Simulation summary

Q: What does scalar-relativistic PBE0 give for an isolated pair of neutral He and Y atoms (lowest electronic state found, relative to the separate atoms) (remark: not checked against measurements)?
A: The V(r = 0.07 Å) is 9326.8 eV, the V(r = 0.1 Å) is 5461.3 eV, the V(r = 0.125 Å) is 3792.4 eV, the V(r = 0.15 Å) is 2750.6 eV, the V(r = 0.2 Å) is 1591.2 eV and the V(r = 0.25 Å) is 1020.0 eV.

Q: What does HSE06 give for O on C's site next to a vacancy of C in C (Fd-3m) (charge 0, spin 1, about C3v symmetry, nucleus: C with 4 C at 1.54 to 1.55 Å, 2.45 Å from the atom with the most spin, mean of 6 alike)?
A: The isotropic HFCC for ¹³C is 14.1 MHz, the dipolar part of the ¹³C hyperfine interaction, (A∥ − A_iso)/2 is 1.95 MHz, the spin density integrated over the atom's Voronoi cell is 0.030 electrons, the spin-up minus spin-down s occupation in the atom's PAW sphere is 0.004 electrons and the l = 1 component of the spin population in the atom's PAW sphere is 0.018 electrons.

Q: What does ωB97X-D3(BJ) give for gaseous Si(NMe2)3 (name: tris(dimethylamido)silicon)?
A: The zero point energy (ZPE) is 6.783 eV.

Task: estimate the r²SCAN result for an Al dopant on an Y site complexed with a Zr dopant on an Y site in bixbyite Y₂O₃ (charge -1, C1 symmetry, atom: the defect's Al, with 3 O and 2 Y as neighbours) (remark: the structure may be metastable in r2SCAN).
Answer: single-atom spring constant k_max along the stiffest direction with all other atoms clamped 19.3 eV/Å², on-site force constant along the intermediate principal axis (all other atoms fixed) 18.9 eV/Å² and smallest eigenvalue of the on-site force-constant matrix with all other atoms held fixed 11.8 eV/Å²

Q: What does optB88-vdW//r2SCAN+rVV10 give for the reaction [C4H9N]H* + HfCp(NMe2)3 → [C4H9N]Hf(C5H5)(NMe2)2* + HNMe2 (HfCp(NMe2)3 = (cyclopentadienyl)tris(dimethylamido)hafnium) at a full inhibitor layer of butylamine (bound by BuNH2 → C4H10N* + ½ H2; 6.1 per nm²) on clean (110) facet of W (supercell area of 1.48 nm²) (remark: not checked against measurements; from a constrained structure, not a true saddle)?
A: The energy of the transition state with respect to the separated reactants is 11.88 eV and the barrier height measured from the adsorbed state is 12.69 eV.

Q: What does transition-state theory on ωB97M-V//r2SCAN+rVV10 with a CCSD(T) cluster correction give for the etch step (*Ge)(*Si)(*SiH)SiF + HF(g) → (*Ge)(*Si)SiF2 + *SiH2 (HF breaking the Si-Si dimer bond; Ge in place of one of the site's Si neighbours) on H-terminated Si(100)-(2×1), one H per dimer atom (cell area 1.18 nm²) (remark: r2SCAN+rVV10 missed its lab check on barriers)?
A: The common logarithm of the reaction frequency per free site in s⁻¹ at 25 °C, gas supplied at 1 Torr is -19.9, the common logarithm of the reaction frequency per free site in s⁻¹ at 250 °C, gas supplied at 1 Torr is -10.0, the common logarithm of the reaction frequency per free site in s⁻¹ at 600 °C, gas supplied at 1 Torr is -4.6, the log10 of the rate constant (s⁻¹) from the adsorbed state at 25 °C is -15.7, the log10 of the rate constant (s⁻¹) from the adsorbed state at 250 °C is -3.6 and the log10 of the rate constant (s⁻¹) from the adsorbed state at 600 °C is 2.8.

Q: What does optB88-vdW//rev-vdW-DF2 give for the reaction Ir(MeCp)(chd)* → Ir(cyclo[C(CH2)CHCHCHCH])(chd)* + H* on Ir(111) precovered with 5.0 O per nm² (1.61 nm² cell, chd: 1,3-cyclohexadiene) (remark: the same calculation in rev-vdW-DF2 missed its lab check on clean surfaces' barriers; any barrier to entering the layer is left out)?
A: The transition-state level on the energy profile, with the gas-phase reactant as zero is -0.59 eV.

Q: What does r2SCAN-D4//ωB97X-D3(BJ) give for the gas-phase dissociative electron attachment e⁻ + InMe2(NMe3) → InMe2⁻ + NMe3 (remark: not checked against measurements)?
A: The thermochemical reaction threshold ΔE(0 K) is -0.49 eV.

Q: What does r2SCAN+rVV10//rev-vdW-DF2 give for CH2CH2OH adsorbed on Mo(110) precovered with 2.7 CH2CHCH2 per nm² (1.12 nm² cell) (remark: the same calculation in rev-vdW-DF2 missed its lab check on clean surfaces)?
A: The formation energy w.r.t. CH₄(g) + H₂O(g) + H₂(g) is 1.37 eV and the ΔΔE_ads vs. clean surface (positive = weaker binding) is 0.46 eV.

Q: What does r2SCAN+rVV10 give for non-polar orthorhombic (Pbcn) Hf₀.₅Zr₀.₅O₂ with W on 6.25% of the cation sites and charge-compensating vacancies on 3.12% of the cation sites (0 GPa, Zr₁₅Hf₁₄W₂O₆₄ quasirandom supercell, single configuration) (remark: not checked against measurements)?
A: The shortest cell edge in the pseudocubic setting is 4.978 Å, the middle pseudocubic lattice parameter is 5.153 Å and the longest pseudocubic lattice parameter is 5.566 Å.

Q: What does HSE06-D3(BJ)//r2SCAN+rVV10 give for the reaction Hf(CO)* + 4 F* → Hf vacancy + HfF4(CO)(g) at a top Hf atom (originally bonded to 6 F) on amorphous HfF₄ (cell area 1.39 nm²) (remark: not checked against measurements; one site of one small amorphous model)?
A: The energy required for desorption of the etch product is 2.89 eV.

Q: What does r2SCAN+rVV10 give for the reaction BH3(g) + H* → BH2* + H2(g) (exchange with a surface group; the two bonds swap partners) at a surface Si atom on H-terminated Si₀.₇₅Ge₀.₂₅(001)-(2×1), pseudomorphically strained to Si (−1.0%) (surface supercell of 2.36 nm²) (remark: one random arrangement of the alloy; other bonds change too)?
A: The interatomic distance of the newly created B-Si bond in the reaction product is 1.92 Å.

Task: estimate the RPBE on r2SCAN+rVV10 geometries result for one Y atom on free-standing monolayer 1H-WS2 with a vacancy of one W and three of its S neighbours (cut from the upper face) (remark: the same calculation in r2SCAN+rVV10 missed its lab check).
Answer: binding energy at the global-minimum site with respect to the free atom, positive if bound 5.94 eV, energy at the top of the pass-through barrier, relative to the atom far from the sheet -5.11 eV, energy of the lowest-energy site referenced to the adatom on the pristine sheet -4.70 eV and transition-state energy for passing through the sheet, relative to an adatom on the pristine sheet -3.88 eV

Q: What does PBEsol on r2SCAN+rVV10 geometries give for the MoN/o-Hf₀.₅Zr₀.₅O₂/MoN stack in short circuit ((111)-oriented Pca2_1 film, Mo-terminated (0001) electrodes) (monodomain ordered-alloy ferroelectric 6 cation layers thick, NiAs-type MoN constrained to its in-plane lattice, abrupt interfaces, polarization with respect to Fm-3m fluorite) (remark: the same calculation in r2SCAN+rVV10 missed its lab check; the electrode is strained by up to 5.4%; includes any change in the interface's bonding)?
A: The electron barrier change ΔΦ_n upon polarization switching (away from the electrode minus toward it) is 0.24 eV.

Q: What does PBEsol give for a Sb dopant on an As site in zinc-blende InAs (zero net charge)?
A: The nearest-neighbor Sb–In distance (4 In atoms) is 2.78 Å.

Q: What does PBE0-D3(BJ) give for gaseous NiCl2(PMe3)2 (remark: a ground state's spin is unsure)?
A: The permanent dipole moment is 0.01 D, the E_HOMO is -6.33 eV, the calculated H-L gap is 5.07 eV, the zero-point energy (ZPE) is 611.5 kJ mol⁻¹, the standard entropy S° at 298 K is 575 J/(mol K) and the harmonic wavenumber of the strongest infrared band is 966 cm-1.

Q: What does ωB97M-V//ωB97X-D3(BJ) give for the breakup of the gaseous B(OH₂)⁺ ion into a singly charged boron cation and neutral H₂O (remark: not checked against measurements)?
A: The reaction energy for dissociation at 0 K is 2.37 eV.

Task: estimate the r2SCAN + SOC result for La₂H₅ (lanthanum hydride) (I4₁/amd) (crystal structure from r2SCAN).
Answer: average Fermi velocity 4.26 ×10⁵ m/s

Q: What does ωB97M-V//ωB97X-D3(BJ) give for gaseous SiEt (name: ethylsilicon)?
A: The E(cation//cation) − E(cation//neutral) is -0.23 eV and the negative-ion energy change on relaxing from the neutral's geometry is -0.07 eV.

Q: What does r2SCAN-D4//ωB97X-D3(BJ) give for gaseous SiH(CF3) (name: hydrido(trifluoromethyl)silicon) (remark: this method's mean absolute error is over its lab check's limit)?
A: The adiabatic electron affinity E_ea is 2.01 eV.

Task: estimate the HSE06 result for bismuth-doped HfO₂ in the polar Pca2_1 phase, Bi on 6.25% of cation sites with compensating V_O on 1.56% of O sites (0 GPa, Hf₃₀Bi₂O₆₃ quasirandom supercell, single configuration) (remark: not checked against measurements).
Answer: orientationally averaged ε_∞ 4.51

Q: What does RPBE + transition-state theory with a kT/h prefactor give for near-interfacial oxygen vacancy in the GeO₂/Ge(001) system (2.1 Å into the amorphous GeO2 from interface 1, total charge 0, reaction: Ge-Ge + H2 → Ge-H + H-Ge) (remark: one path at one site in one model; may include a change elsewhere in the stack; not checked against measurements)?
A: The log10 of the ZPE-corrected forward rate constant in s⁻¹ at 125 °C is -17.6, the log10 of the ZPE-corrected forward rate constant in s⁻¹ at 400 °C is -4.9, the log10(k_reverse [s⁻¹]) at 125 °C, incl. ZPE is -10.2 and the log10(k_reverse [s⁻¹]) at 400 °C, incl. ZPE is -0.5.

Task: estimate the rev-vdW-DF2//r2SCAN+rVV10 result for the reaction Hf(py)* + pyridine(g) → Hf(py)2* (py = pyridine) at the added Hf atom (originally bonded to 6 F) on HfF4(100) with one added HfF4 unit (1.52 nm² cell) (remark: not checked against measurements).
Answer: ΔE_uptake of the ligand -1.45 eV

Task: estimate the r²SCAN result for a free-standing 2.35 nm thick (0001) film of Ru (P63/mmc) (11 atomic layers, 300 K, current along [1-100]) (remark: not checked against measurements).
Answer: ballistic-limit G/W (chemical potential shift Δμ = -0.2 eV) 43.7 G₀/nm, ballistic-limit G/W (chemical potential shift Δμ = -0.1 eV) 43.5 G₀/nm, ballistic-limit G/W (chemical potential shift Δμ = +0.1 eV) 47.7 G₀/nm and ballistic-limit G/W (chemical potential shift Δμ = +0.2 eV) 47.3 G₀/nm

Task: estimate the r2SCAN-D4//ωB97X-D3(BJ) result for gaseous [MgF2]2 (name: magnesium difluoride dimer) (remark: not checked against measurements).
Answer: adiabatic ionization potential 11.52 eV, vertical first electron affinity 0.66 eV, electron affinity (adiabatic, anion rearranged) 1.50 eV and VDE of the anion after isomerisation 2.44 eV

Task: estimate the ωB97X-D3(BJ) result for gaseous GaMe(OMe)⁻ (singlet, anion of: methoxo(methyl)gallium).
Answer: net atomic charge of gallium in the Hirshfeld scheme -0.12 e, q_Hirshfeld(CH₃) -0.39 e and Hirshfeld (stockholder) charge of coordinated methoxide -0.49 e

Q: What does CCSD(T)//ωB97X-D3(BJ) give for the electron-impact fragmentation of CHF=CF gas into the cation CHFC⁺ and the atomic anion F⁻ (parent molecule: 1,2-difluorovinyl radical) (remark: not checked against measurements)?
A: The thermochemical reaction threshold ΔE(0 K) is 12.00 eV.

Q: What does HSE06 give for aluminum and tungsten co-doped ZrO₂, monoclinic P21/c polymorph, 12.5% and 6.25% of cation sites respectively (0 GPa, Zr₂₆Al₄W₂O₆₄ quasirandom supercell, single configuration) (remark: not checked against measurements)?
A: The shortest cell edge in the pseudocubic setting is 5.095 Å, the middle pseudocubic lattice parameter is 5.103 Å and the longest pseudocubic lattice parameter is 5.334 Å.

Q: What does RPBE give for regular In-O bonding site near the all-amorphous interface of Al₂O₃ on InGaZnO₄ (3.3 Å into the amorphous InGaZnO4 from interface 2, total charge 0, reaction: In-O + NH3 → In-NH2 + H-O) (remark: one path at one site in one model; not checked against measurements)?
A: The initial-state energy relative to the isolated neutral site and gas-phase NH₃ is 1.26 eV, the transition-state energy relative to the isolated neutral site and gas-phase NH₃ is 2.28 eV and the formation energy of the final state from the neutral site and gas-phase NH₃ is 1.74 eV.

Task: estimate the HISS result for one N atom replacing one O atom in amorphous In-Ga-Zn oxide (In:Ga:Zn atomic ratio 2:2:1) (where the host O had bonds of 1.93, 2.09, 2.15 and 2.15 Å to Ga, In, Zn and In, respectively) (remark: a learned potential made the glass; not checked against measurements, and a related check on crystals missed; a single hole may be bound too weakly; one site in one model).
Answer: (0/1+) level's depth below the conduction band minimum 1.24 eV, (1-/0) level's depth below the conduction band minimum 1.06 eV, (0/1+) level relative to the valence band maximum 2.18 eV and (1-/0) level relative to the valence band maximum 2.36 eV

Q: What does LAK on r2SCAN geometries give for a Ga atom (bonded to 6 O; to 5 O without the defect; 3.49 Å from the defect) at an O vacancy holding one H (charge -1; as H on metal; the missing O was bonded to 3 In and 1 Zn; nearest metals Zn at 1.5 Å, Zn at 1.7 Å, Zn at 1.8 Å, Zn at 2.4 Å and Zn at 3.2 Å) in amorphous InGaZnO₄ (remark: such values missed their lab check; a learned potential made the glass; metals trap two of the electrons, and in HSE06 such forms are almost never as stable as charge +1; includes a lasting rearrangement of the glass)?
A: The C_Q(⁷¹Ga) is 14.7 MHz.

Q: What does HSE06 give for As-vacancy-assisted migration of As-site Sb in CuAu-I ordered InGaAs₂ (an ordered alloy, path: the lowest for long-range travel, charge +1) (remark: not checked against measurements)?
A: The E_mig is 2.70 eV.